Calculated properties

SnBi<sub>2</sub>Se<sub>2</sub>Te<sub>2</sub> (R3m) ((0001)-plane biaxial strain: -1.6%) was studied in rVV10, where its out-of-plane strain normal to (0001) equals 1.906 %.
Within PBEsol, ScNb<sub>2</sub>Zn<sub>6</sub> (P6/mmm) (remark: doubtful: differences from other cells or methods may come from unequal k-meshes, smearings or other settings) is found to have a ρ<sub>ph</sub>(300 K) in the ab plane of 74.81 μΩ·cm, a phonon contribution to the c-axis resistivity at room temperature of 48.87 μΩ·cm, an EPC constant λ of 0.678 and a 300 K electron mean free path of 2.834 nm.
Within MACE-MPA-0 (machine-learned potential), Co<sub>4</sub>Ni<sub>5</sub> (I4/mmm) is found to have a volume per atom of 11 Å³/atom.
Nb<sub>2</sub>AuC (R-3m) was studied in PBEsol, where its E<sub>form</sub> equals -0.5 eV atom⁻¹.
Within r2SCAN, MnAg<sub>2</sub>AuS<sub>4</sub> (I-42m) (+1% biaxial strain in (001), no Poisson relaxation) is found to have a softest optical mode frequency at q = 0 (negative if unstable) of -41.79 cm^-1.
ordered TlOCl<sub>0.5</sub>I<sub>0.5</sub> (Pmm2) was studied in r2SCAN+D3(BJ), where its volume per atom equals 24 Å³/atom.
ordered Cd<sub>0.6</sub>Hg<sub>0.4</sub>S<sub>0.8</sub>Te<sub>0.2</sub> (Imm2) (under 1 GPa pressure) was studied in LDA, where its volume per atom equals 26 Å³/atom.
Within LDA, ScHf<sub>2</sub>B<sub>6</sub> (P6/mmm) is found to have an E<sub>form</sub> of -1.1 eV atom⁻¹.